Relaxed structures from a DFT study of a neutral Ca atom on In's site in clean InN(10-10)

They can include metastable forms and reference structures, such as a clean host or a free molecule. Learned potentials proposed many of the starting structures, and made any amorphous part.

A slab (CaH16In79N80, net moment 1 μB), relaxed in r2SCAN+rVV10 with the first 48 atoms held:
176
Lattice="14.1508 0 0 0 11.4112 0 0 0 27.5" pbc="T T F"
H 0 5.147 6
H 3.538 5.147 6
H 7.075 5.147 6
H 10.613 5.147 6
H 0 10.852 6
H 3.538 10.852 6
H 7.075 10.852 6
H 10.613 10.852 6
H 0 2.487 6.701
H 3.538 2.487 6.701
H 7.075 2.487 6.701
H 10.613 2.487 6.701
H 0 8.193 6.701
H 3.538 8.193 6.701
H 7.075 8.193 6.701
H 10.613 8.193 6.701
In 0 0 7.658
In 3.538 0 7.658
In 7.075 0 7.658
In 10.613 0 7.658
N 0 2.165 7.658
N 3.538 2.165 7.658
N 7.075 2.165 7.658
N 10.613 2.165 7.658
In 0 5.706 7.658
In 3.538 5.706 7.658
In 7.075 5.706 7.658
In 10.613 5.706 7.658
N 0 7.87 7.658
N 3.538 7.87 7.658
N 7.075 7.87 7.658
N 10.613 7.87 7.658
In 1.769 2.853 8.68
In 5.307 2.853 8.68
In 8.844 2.853 8.68
In 12.382 2.853 8.68
N 1.769 5.018 8.68
N 5.307 5.018 8.68
N 8.844 5.018 8.68
N 12.382 5.018 8.68
In 1.769 8.558 8.68
In 5.307 8.558 8.68
In 8.844 8.558 8.68
In 12.382 8.558 8.68
N 1.769 10.723 8.68
N 5.307 10.723 8.68
N 8.844 10.723 8.68
N 12.382 10.723 8.68
N 1.769 2.141 10.702
N 5.307 2.14 10.701
N 8.844 2.141 10.702
N 12.382 2.141 10.703
In 1.768 5.672 10.721
In 5.307 5.672 10.72
In 8.846 5.672 10.721
In 12.382 5.671 10.722
N 1.768 7.846 10.702
N 5.307 7.846 10.703
N 8.845 7.846 10.702
N 12.382 7.846 10.704
In 1.768 11.378 10.72
In 5.307 11.377 10.72
In 8.845 11.378 10.72
In 12.382 11.378 10.72
In 0.001 2.831 11.738
In 3.538 2.831 11.737
In 7.075 2.831 11.737
In 10.612 2.831 11.738
In 0 8.536 11.739
In 3.537 8.536 11.736
In 7.076 8.536 11.736
In 10.613 8.536 11.739
N 0 4.995 11.758
N 3.537 4.994 11.753
N 7.076 4.994 11.753
N 10.613 4.995 11.758
N -0.001 10.699 11.755
N 3.537 10.699 11.752
N 7.076 10.699 11.752
N 10.614 10.699 11.755
N 0.003 2.14 13.779
N 3.539 2.138 13.776
N 7.074 2.138 13.776
N 10.61 2.14 13.779
In 0.001 5.676 13.801
In 3.536 5.677 13.793
In 7.077 5.677 13.793
In 10.612 5.676 13.801
N 0.002 7.843 13.782
N 3.537 7.843 13.778
N 7.076 7.843 13.778
N 10.612 7.843 13.782
In 3.536 11.384 13.791
In 7.078 11.384 13.791
In 10.615 11.384 13.795
In 14.149 11.384 13.795
In 1.774 2.832 14.8
In 5.307 2.826 14.8
In 8.839 2.832 14.8
In 12.382 2.833 14.792
N 1.772 4.996 14.823
N 5.307 4.989 14.809
N 8.841 4.996 14.823
N 12.382 4.996 14.822
In 1.771 8.536 14.799
In 5.307 8.541 14.788
In 8.843 8.536 14.799
In 12.382 8.537 14.795
N 1.768 10.698 14.813
N 5.307 10.701 14.808
N 8.845 10.698 14.814
N 12.382 10.7 14.82
N 1.786 2.146 16.843
N 5.307 2.136 16.843
N 8.827 2.146 16.843
N 12.382 2.135 16.837
N 1.77 7.833 16.849
N 5.307 7.835 16.833
N 8.843 7.833 16.849
N 12.382 7.841 16.844
In 1.769 5.662 16.881
In 5.307 5.667 16.855
In 8.845 5.662 16.881
In 12.382 5.668 16.88
In 1.767 11.389 16.863
In 5.307 11.38 16.861
In 8.846 11.389 16.863
In 12.382 11.379 16.877
In 0.005 2.839 17.816
In 10.608 2.839 17.816
In 3.543 8.534 17.823
In 7.07 8.534 17.823
In 0.001 8.562 17.818
In 10.612 8.562 17.818
In 3.563 2.845 17.877
In 7.05 2.846 17.877
N 0 4.996 17.895
N 3.551 5.013 17.897
N 7.062 5.013 17.897
N 10.613 4.996 17.895
N 0.004 10.716 17.892
N 3.538 10.685 17.859
N 7.075 10.685 17.859
N 10.609 10.716 17.892
In 3.472 0.006 19.931
In 7.142 0.006 19.931
N 3.502 2.14 19.907
N 7.111 2.14 19.907
N 10.627 2.128 19.909
N 14.137 2.128 19.909
N -0.001 7.832 19.904
N 3.59 7.84 19.943
N 7.024 7.84 19.943
N 10.614 7.832 19.904
In 3.554 5.661 19.995
In 7.059 5.661 19.995
In 10.615 5.682 20.01
In 14.149 5.682 20.01
In 0.001 11.386 20.017
In 10.613 11.386 20.017
In 1.764 3.029 20.634
In 8.849 3.029 20.634
In 12.382 3.02 20.669
In 1.778 8.691 20.664
In 8.835 8.691 20.664
In 12.382 8.716 20.669
In 5.307 8.872 20.67
N 5.306 4.782 20.842
N 5.307 10.917 20.93
N 12.382 5.041 20.959
N 1.778 5.056 20.953
N 8.835 5.056 20.953
N 1.769 10.71 20.951
N 8.844 10.71 20.95
N 12.382 10.735 20.955
Ca 5.307 2.439 21.248

A slab (CaH16In79N80, net moment 1 μB), relaxed in r2SCAN+rVV10 with the first 48 atoms held:
176
Lattice="14.1508 0 0 0 11.4112 0 0 0 27.5" pbc="T T F"
H 0 5.147 6
H 3.538 5.147 6
H 7.075 5.147 6
H 10.613 5.147 6
H 0 10.852 6
H 3.538 10.852 6
H 7.075 10.852 6
H 10.613 10.852 6
H 0 2.487 6.701
H 3.538 2.487 6.701
H 7.075 2.487 6.701
H 10.613 2.487 6.701
H 0 8.193 6.701
H 3.538 8.193 6.701
H 7.075 8.193 6.701
H 10.613 8.193 6.701
In 0 0 7.658
In 3.538 0 7.658
In 7.075 0 7.658
In 10.613 0 7.658
N 0 2.165 7.658
N 3.538 2.165 7.658
N 7.075 2.165 7.658
N 10.613 2.165 7.658
In 0 5.706 7.658
In 3.538 5.706 7.658
In 7.075 5.706 7.658
In 10.613 5.706 7.658
N 0 7.87 7.658
N 3.538 7.87 7.658
N 7.075 7.87 7.658
N 10.613 7.87 7.658
In 1.769 2.853 8.68
In 5.307 2.853 8.68
In 8.844 2.853 8.68
In 12.382 2.853 8.68
N 1.769 5.018 8.68
N 5.307 5.018 8.68
N 8.844 5.018 8.68
N 12.382 5.018 8.68
In 1.769 8.558 8.68
In 5.307 8.558 8.68
In 8.844 8.558 8.68
In 12.382 8.558 8.68
N 1.769 10.723 8.68
N 5.307 10.723 8.68
N 8.844 10.723 8.68
N 12.382 10.723 8.68
N 1.768 2.14 10.703
N 5.305 2.14 10.703
N 8.845 2.141 10.703
N 12.383 2.14 10.703
In 1.768 5.671 10.72
In 5.305 5.672 10.72
In 8.845 5.672 10.72
In 12.384 5.671 10.72
N 1.769 7.846 10.702
N 5.305 7.846 10.702
N 8.845 7.846 10.702
N 12.384 7.846 10.702
In 1.768 11.377 10.722
In 5.304 11.377 10.721
In 8.845 11.378 10.72
In 12.384 11.378 10.722
In 0.001 2.829 11.741
In 3.536 2.83 11.74
In 7.074 2.831 11.736
In 10.614 2.83 11.738
In 0.001 8.537 11.738
In 3.537 8.537 11.738
In 7.074 8.537 11.734
In 10.615 8.538 11.733
N 0 4.993 11.754
N 3.537 4.993 11.754
N 7.075 4.994 11.751
N 10.614 4.993 11.751
N 0 10.701 11.761
N 3.536 10.7 11.758
N 7.076 10.7 11.751
N 10.614 10.701 11.756
N 0.003 2.139 13.784
N 3.535 2.136 13.78
N 7.072 2.141 13.779
N 10.614 2.139 13.781
In 0.002 5.676 13.795
In 3.534 5.678 13.795
In 7.074 5.677 13.79
In 10.617 5.677 13.791
N 0.002 7.843 13.777
N 3.535 7.845 13.78
N 7.074 7.844 13.775
N 10.617 7.844 13.773
In 0.004 11.383 13.805
In 3.532 11.381 13.802
In 7.073 11.386 13.79
In 10.618 11.384 13.797
In 1.771 2.827 14.809
In 5.301 2.833 14.796
In 8.842 2.833 14.791
In 12.385 2.831 14.799
N 1.768 4.99 14.815
N 5.306 4.995 14.81
N 8.846 4.994 14.806
N 12.382 4.993 14.815
In 1.767 8.543 14.799
In 5.305 8.54 14.791
In 8.847 8.538 14.781
In 12.384 8.539 14.791
N 1.767 10.705 14.836
N 5.311 10.701 14.812
N 8.842 10.7 14.811
N 12.383 10.701 14.825
N 5.296 2.14 16.844
N 8.842 2.135 16.843
N 12.382 2.133 16.848
N 1.763 7.837 16.842
N 5.308 7.839 16.841
N 8.85 7.842 16.829
N 12.386 7.841 16.837
N 1.777 2.134 16.857
In 1.762 5.669 16.869
In 5.303 5.671 16.864
In 8.849 5.671 16.858
In 12.388 5.67 16.871
In 1.792 11.37 16.911
In 5.275 11.379 16.869
In 8.845 11.379 16.86
In 12.391 11.375 16.884
In 0.004 2.832 17.836
In 7.066 2.84 17.817
In 10.613 2.856 17.816
In 10.619 8.547 17.814
In 0.002 8.565 17.822
In 3.532 8.577 17.807
In 7.081 8.559 17.794
In 3.537 2.85 17.859
N 3.536 5.015 17.875
N 7.08 4.992 17.863
N 10.613 5.009 17.882
N 14.149 4.988 17.884
N 0.001 10.72 17.918
N 3.555 10.701 17.912
N 7.066 10.716 17.881
N 10.605 10.703 17.879
N 0.011 2.122 19.934
N 7.04 2.132 19.928
N 10.607 2.124 19.901
N 7.139 7.816 19.873
N 10.62 7.825 19.906
N 14.127 7.817 19.889
N 3.521 7.87 19.914
N 3.55 2.23 19.956
In 3.514 5.699 19.977
In 7.119 5.668 19.963
In 10.617 5.669 20.005
In 14.13 5.676 19.996
In 7.11 11.387 19.964
In 10.609 11.388 19.985
In 14.146 11.371 20.064
Ca 3.566 11.37 20.208
In 8.838 2.99 20.673
In 12.381 2.994 20.678
In 1.766 3.059 20.693
In 5.301 3.117 20.689
In 5.348 8.534 20.682
In 1.722 8.694 20.723
In 8.873 8.724 20.668
In 12.387 8.718 20.675
N 8.852 5.01 20.946
N 12.375 5.014 20.95
N 5.322 5.153 20.931
N 1.755 5.089 20.956
N 8.844 10.747 20.965
N 12.34 10.735 20.96
N 5.508 10.568 21.132
N 1.657 10.674 21.114

A slab (CaH16In79N80, net moment 1 μB), relaxed in r2SCAN+rVV10 with the first 48 atoms held:
176
Lattice="14.1508 0 0 0 11.4112 0 0 0 27.5" pbc="T T F"
H 0 5.147 6
H 3.538 5.147 6
H 7.075 5.147 6
H 10.613 5.147 6
H 0 10.852 6
H 3.538 10.852 6
H 7.075 10.852 6
H 10.613 10.852 6
H 0 2.487 6.701
H 3.538 2.487 6.701
H 7.075 2.487 6.701
H 10.613 2.487 6.701
H 0 8.193 6.701
H 3.538 8.193 6.701
H 7.075 8.193 6.701
H 10.613 8.193 6.701
In 0 0 7.658
In 3.538 0 7.658
In 7.075 0 7.658
In 10.613 0 7.658
N 0 2.165 7.658
N 3.538 2.165 7.658
N 7.075 2.165 7.658
N 10.613 2.165 7.658
In 0 5.706 7.658
In 3.538 5.706 7.658
In 7.075 5.706 7.658
In 10.613 5.706 7.658
N 0 7.87 7.658
N 3.538 7.87 7.658
N 7.075 7.87 7.658
N 10.613 7.87 7.658
In 1.769 2.853 8.68
In 5.307 2.853 8.68
In 8.844 2.853 8.68
In 12.382 2.853 8.68
N 1.769 5.018 8.68
N 5.307 5.018 8.68
N 8.844 5.018 8.68
N 12.382 5.018 8.68
In 1.769 8.558 8.68
In 5.307 8.558 8.68
In 8.844 8.558 8.68
In 12.382 8.558 8.68
N 1.769 10.723 8.68
N 5.307 10.723 8.68
N 8.844 10.723 8.68
N 12.382 10.723 8.68
N 1.769 2.139 10.7
N 5.306 2.139 10.7
N 8.849 2.139 10.698
N 12.377 2.139 10.697
In 1.769 5.671 10.722
In 5.305 5.672 10.721
In 8.846 5.672 10.721
In 12.382 5.672 10.721
N 1.769 7.846 10.703
N 5.306 7.846 10.703
N 8.845 7.846 10.703
N 12.381 7.846 10.703
In 1.768 11.376 10.722
In 5.306 11.376 10.722
In 8.845 11.377 10.722
In 12.383 11.376 10.721
In 3.537 2.826 11.74
In 7.078 2.831 11.727
In 10.614 2.829 11.739
In 14.147 2.832 11.726
In 0 8.534 11.74
In 3.537 8.536 11.741
In 7.075 8.535 11.738
In 10.614 8.536 11.739
N 0 4.996 11.758
N 3.538 4.991 11.756
N 7.076 4.996 11.754
N 10.613 4.994 11.759
N -0.001 10.696 11.756
N 3.537 10.699 11.757
N 7.076 10.697 11.756
N 10.614 10.699 11.758
N 3.537 2.143 13.78
N 7.087 2.141 13.757
N 10.616 2.139 13.781
N 14.137 2.14 13.754
In 0 5.673 13.802
In 3.537 5.667 13.798
In 7.075 5.674 13.796
In 10.616 5.675 13.799
N 3.537 7.833 13.78
N 7.078 7.841 13.781
N 10.614 7.843 13.783
N 14.147 7.839 13.781
In 0.003 11.387 13.797
In 3.536 11.386 13.8
In 7.071 11.388 13.796
In 10.616 11.385 13.798
In 1.751 2.822 14.797
In 5.319 2.822 14.799
In 8.843 2.824 14.793
In 12.387 2.825 14.801
N 1.77 4.996 14.831
N 5.309 4.996 14.825
N 8.844 4.99 14.822
N 12.381 4.99 14.829
In 1.769 8.531 14.794
In 5.305 8.535 14.79
In 8.844 8.543 14.792
In 12.383 8.542 14.797
N 1.768 10.685 14.813
N 5.305 10.69 14.813
N 8.844 10.704 14.82
N 12.384 10.703 14.827
N 1.658 2.098 16.786
N 5.403 2.102 16.795
N 8.868 2.142 16.849
N 8.848 7.841 16.844
N 12.379 7.84 16.846
N 12.364 2.14 16.856
In 1.772 5.678 16.887
In 5.289 5.686 16.874
In 8.856 5.676 16.866
In 12.384 5.672 16.881
N 1.767 7.858 16.853
N 5.305 7.865 16.85
In 1.741 11.38 16.866
In 5.322 11.382 16.867
In 8.851 11.385 16.872
In 12.385 11.384 16.883
In 7.085 2.843 17.801
In 14.145 2.847 17.825
In 10.617 2.862 17.829
In 3.534 8.587 17.829
In 7.081 8.562 17.814
In 10.615 8.558 17.825
In 14.144 8.555 17.828
Ca 3.523 2.748 17.896
N 7.074 5.008 17.886
N 10.611 5.017 17.911
N 14.149 5.01 17.908
N 3.546 5.071 17.911
N 7.09 10.705 17.896
N 10.613 10.709 17.896
N 14.139 10.701 17.914
N 3.533 10.758 17.922
N 0.014 2.137 19.942
N 7.1 2.134 19.927
N 10.616 2.127 19.92
In 7.155 5.701 19.95
N 7.081 7.84 19.922
N 10.613 7.835 19.922
N 14.133 7.823 19.919
N 3.539 7.859 19.939
In 3.448 5.715 19.954
In 10.624 5.684 20.027
In 14.127 5.675 20.019
In 0.003 11.388 20.023
In 7.095 11.377 19.996
In 10.617 11.385 20.007
In 3.508 11.362 20.083
N 3.5 2.089 20.207
In 5.315 2.852 20.742
In 8.867 3.015 20.688
In 12.386 2.998 20.688
N 5.307 4.963 20.745
In 1.744 8.695 20.7
In 5.315 8.741 20.669
In 8.853 8.729 20.684
In 12.38 8.73 20.684
In 1.74 3.036 20.796
N 8.848 5.038 20.986
N 12.374 5.018 20.982
N 1.748 5.075 21.008
N 1.739 10.706 21.003
N 8.852 10.748 20.967
N 12.379 10.749 20.966
N 5.327 10.756 20.964

A slab (CaH16In79N80, net moment 1 μB), relaxed in r2SCAN+rVV10 with the first 48 atoms held:
176
Lattice="14.1508 0 0 0 11.4112 0 0 0 27.5" pbc="T T F"
H 0 5.147 6
H 3.538 5.147 6
H 7.075 5.147 6
H 10.613 5.147 6
H 0 10.852 6
H 3.538 10.852 6
H 7.075 10.852 6
H 10.613 10.852 6
H 0 2.487 6.701
H 3.538 2.487 6.701
H 7.075 2.487 6.701
H 10.613 2.487 6.701
H 0 8.193 6.701
H 3.538 8.193 6.701
H 7.075 8.193 6.701
H 10.613 8.193 6.701
In 0 0 7.658
In 3.538 0 7.658
In 7.075 0 7.658
In 10.613 0 7.658
N 0 2.165 7.658
N 3.538 2.165 7.658
N 7.075 2.165 7.658
N 10.613 2.165 7.658
In 0 5.706 7.658
In 3.538 5.706 7.658
In 7.075 5.706 7.658
In 10.613 5.706 7.658
N 0 7.87 7.658
N 3.538 7.87 7.658
N 7.075 7.87 7.658
N 10.613 7.87 7.658
In 1.769 2.853 8.68
In 5.307 2.853 8.68
In 8.844 2.853 8.68
In 12.382 2.853 8.68
N 1.769 5.018 8.68
N 5.307 5.018 8.68
N 8.844 5.018 8.68
N 12.382 5.018 8.68
In 1.769 8.558 8.68
In 5.307 8.558 8.68
In 8.844 8.558 8.68
In 12.382 8.558 8.68
N 1.769 10.723 8.68
N 5.307 10.723 8.68
N 8.844 10.723 8.68
N 12.382 10.723 8.68
N 1.768 2.143 10.703
N 5.306 2.137 10.702
N 8.846 2.144 10.704
N 12.381 2.141 10.705
In 1.77 5.67 10.72
In 5.305 5.672 10.722
In 8.843 5.671 10.721
In 12.382 5.672 10.721
N 1.769 7.844 10.701
N 5.306 7.847 10.704
N 8.845 7.844 10.702
N 12.382 7.847 10.704
In 1.766 11.38 10.717
In 5.305 11.372 10.724
In 8.85 11.381 10.716
In 12.382 11.378 10.722
In 0.001 2.832 11.738
In 3.539 2.826 11.743
In 7.072 2.829 11.739
In 10.612 2.832 11.74
In 0.003 8.537 11.735
In 3.535 8.541 11.739
In 7.076 8.539 11.737
In 10.612 8.536 11.736
N 3.526 10.702 11.745
N 7.089 10.7 11.738
N 0 4.995 11.756
N 3.537 4.989 11.754
N 7.075 4.992 11.753
N 10.613 4.996 11.757
N -0.001 10.7 11.757
N 10.614 10.7 11.76
N 0 2.14 13.782
N 3.54 2.14 13.784
N 7.071 2.143 13.782
N 10.612 2.14 13.785
In 0.006 5.679 13.795
In 3.532 5.673 13.794
In 7.074 5.673 13.794
In 10.61 5.681 13.796
N 0.004 7.846 13.778
N 3.525 7.834 13.775
N 7.084 7.834 13.776
N 10.612 7.849 13.783
In 0.011 11.384 13.796
In 3.552 11.376 13.797
In 7.06 11.381 13.782
In 10.61 11.385 13.799
N 5.314 10.669 14.744
In 1.773 2.823 14.802
In 5.304 2.84 14.819
In 8.837 2.827 14.796
In 12.384 2.839 14.79
N 1.766 4.987 14.824
N 5.304 5.013 14.82
N 8.845 4.989 14.82
N 12.383 5 14.816
In 1.772 8.546 14.797
In 5.302 8.542 14.772
In 8.838 8.544 14.791
In 12.388 8.54 14.786
N 1.77 10.709 14.836
N 8.839 10.71 14.836
N 12.385 10.703 14.814
N 12.383 2.149 16.844
N 1.757 7.833 16.841
N 8.857 7.838 16.843
N 12.394 7.845 16.838
N 1.768 2.142 16.858
N 8.837 2.147 16.861
N 5.309 2.229 16.868
In 1.763 5.671 16.876
In 5.293 5.679 16.876
In 8.849 5.672 16.867
In 12.391 5.676 16.867
N 5.296 7.872 16.854
Ca 5.347 11.333 16.943
In 1.773 11.375 16.905
In 8.877 11.388 16.887
In 12.412 11.393 16.857
In 0.002 2.854 17.83
In 3.54 2.868 17.834
In 7.064 2.892 17.828
In 10.615 2.863 17.815
In 7.084 8.503 17.839
In 0.006 8.569 17.824
In 3.506 8.559 17.848
In 10.628 8.563 17.794
N 3.526 5.033 17.915
N 10.619 5.013 17.885
N 14.146 5.008 17.901
N 7.079 5.051 17.904
N 10.653 10.717 17.879
N 14.136 10.719 17.919
N 3.436 10.673 18.004
N 7.283 10.631 18.09
In 10.663 -0.001 19.946
N 3.517 2.129 19.94
N 10.603 2.144 19.919
N 14.137 2.128 19.925
N 7.063 2.167 19.949
N 7.027 7.82 19.947
N 10.627 7.845 19.897
N 14.147 7.844 19.919
In 3.517 5.687 20.031
In 7.045 5.668 20.026
In 10.622 5.684 19.991
In 14.148 5.689 20.012
N 3.513 7.835 19.953
In 14.146 11.387 20.036
In 6.986 0.035 20.078
In 3.47 11.384 20.057
In 8.828 8.632 20.607
In 1.751 3.019 20.694
In 5.27 3.024 20.704
In 12.38 3.027 20.682
In 8.844 3.053 20.673
In 1.754 8.735 20.71
In 5.269 8.735 20.694
In 12.39 8.73 20.679
N 8.84 10.705 20.818
N 8.846 5.073 20.947
N 1.75 5.038 20.975
N 5.285 5.042 20.984
N 12.376 5.047 20.957
N 12.358 10.749 20.986
N 5.259 10.753 21.027
N 1.72 10.747 21.067

A slab (CaH16In79N80, net moment 1 μB), relaxed in r2SCAN+rVV10 with the first 48 atoms held:
176
Lattice="14.1508 0 0 0 11.4112 0 0 0 27.5" pbc="T T F"
H 0 5.147 6
H 3.538 5.147 6
H 7.075 5.147 6
H 10.613 5.147 6
H 0 10.852 6
H 3.538 10.852 6
H 7.075 10.852 6
H 10.613 10.852 6
H 0 2.487 6.701
H 3.538 2.487 6.701
H 7.075 2.487 6.701
H 10.613 2.487 6.701
H 0 8.193 6.701
H 3.538 8.193 6.701
H 7.075 8.193 6.701
H 10.613 8.193 6.701
In 0 0 7.658
In 3.538 0 7.658
In 7.075 0 7.658
In 10.613 0 7.658
N 0 2.165 7.658
N 3.538 2.165 7.658
N 7.075 2.165 7.658
N 10.613 2.165 7.658
In 0 5.706 7.658
In 3.538 5.706 7.658
In 7.075 5.706 7.658
In 10.613 5.706 7.658
N 0 7.87 7.658
N 3.538 7.87 7.658
N 7.075 7.87 7.658
N 10.613 7.87 7.658
In 1.769 2.853 8.68
In 5.307 2.853 8.68
In 8.844 2.853 8.68
In 12.382 2.853 8.68
N 1.769 5.018 8.68
N 5.307 5.018 8.68
N 8.844 5.018 8.68
N 12.382 5.018 8.68
In 1.769 8.558 8.68
In 5.307 8.558 8.68
In 8.844 8.558 8.68
In 12.382 8.558 8.68
N 1.769 10.723 8.68
N 5.307 10.723 8.68
N 8.844 10.723 8.68
N 12.382 10.723 8.68
N 1.77 2.145 10.703
N 5.305 2.145 10.704
N 8.845 2.14 10.704
N 12.379 2.14 10.704
In 1.763 5.667 10.722
In 5.311 5.668 10.722
In 8.842 5.672 10.722
In 12.384 5.672 10.722
N 1.755 7.834 10.699
N 5.319 7.834 10.699
N 8.845 7.847 10.704
N 12.381 7.847 10.704
In 1.776 11.375 10.721
In 5.298 11.376 10.72
In 8.842 11.378 10.722
In 12.384 11.377 10.723
N 3.538 10.652 11.647
In 0.002 2.82 11.743
In 7.072 2.821 11.743
In 10.613 2.833 11.738
In 0.001 8.541 11.741
In 3.537 8.526 11.723
In 7.073 8.54 11.741
In 10.613 8.535 11.74
In 3.537 2.845 11.755
N 3.537 5.018 11.755
N 7.079 4.985 11.76
N 10.612 4.997 11.758
N 14.146 4.984 11.76
N 7.079 10.706 11.767
N 10.612 10.7 11.758
N 14.147 10.706 11.767
N 7.077 2.142 13.792
N 10.611 2.145 13.784
N 14.146 2.14 13.791
N 3.538 2.242 13.792
In 3.535 5.675 13.806
In 7.08 5.674 13.797
In 10.613 5.678 13.799
In 14.144 5.673 13.797
N 7.089 7.834 13.779
N 10.612 7.844 13.786
N 14.136 7.832 13.778
N 3.537 7.86 13.794
Ca 3.546 11.343 13.828
In 7.093 11.381 13.818
In 10.614 11.391 13.794
In 14.139 11.378 13.82
In 1.774 2.845 14.8
In 5.299 2.85 14.8
In 8.843 2.834 14.802
In 12.381 2.833 14.802
N 1.756 5.016 14.838
N 5.316 5.02 14.838
N 8.848 4.995 14.83
N 12.376 4.994 14.83
In 1.745 8.53 14.816
In 5.327 8.521 14.818
In 8.844 8.541 14.798
In 12.381 8.543 14.797
N 8.871 10.702 14.84
N 12.355 10.702 14.837
N 5.451 10.644 14.931
N 1.646 10.651 14.915
N 1.758 2.138 16.863
N 5.307 2.141 16.863
N 8.841 2.137 16.858
N 12.376 2.136 16.858
In 1.763 5.668 16.892
In 5.303 5.668 16.893
In 8.84 5.676 16.879
In 12.381 5.675 16.879
N 1.762 7.831 16.877
N 5.302 7.832 16.879
N 8.839 7.849 16.855
N 12.38 7.846 16.854
In 1.74 11.374 16.903
In 5.318 11.38 16.913
In 8.84 11.379 16.888
In 12.382 11.377 16.885
In 3.531 2.842 17.834
In 14.144 2.85 17.838
In 7.074 2.853 17.836
In 10.61 2.855 17.831
In 3.53 8.561 17.833
In 7.071 8.559 17.835
In 10.611 8.556 17.827
In 14.146 8.562 17.837
N 3.533 4.996 17.908
N 7.078 5.006 17.907
N 10.61 5.01 17.9
N 14.14 5.003 17.91
N 3.532 10.719 17.921
N 7.093 10.714 17.948
N 10.609 10.712 17.912
N 14.125 10.714 17.951
N 3.53 2.127 19.936
N 7.071 2.133 19.936
N 10.606 2.13 19.928
N 14.142 2.129 19.939
N 3.529 7.834 19.93
N 7.07 7.835 19.93
N 10.611 7.835 19.923
N 14.142 7.833 19.933
In 3.53 5.68 20.015
In 7.071 5.68 20.017
In 10.611 5.68 20.012
In 14.144 5.68 20.02
In 3.522 11.387 20.033
In 7.064 11.394 20.048
In 10.611 11.389 20.015
In 14.138 11.389 20.049
In 1.762 3.016 20.691
In 5.298 3.018 20.688
In 8.841 3.021 20.688
In 12.374 3.017 20.692
In 1.761 8.711 20.692
In 5.298 8.709 20.687
In 8.841 8.7 20.684
In 12.377 8.713 20.692
N 1.763 5.037 20.963
N 5.301 5.039 20.961
N 8.842 5.042 20.963
N 12.374 5.037 20.967
N 1.758 10.732 20.983
N 5.294 10.732 20.971
N 8.844 10.727 20.954
N 12.362 10.734 20.985
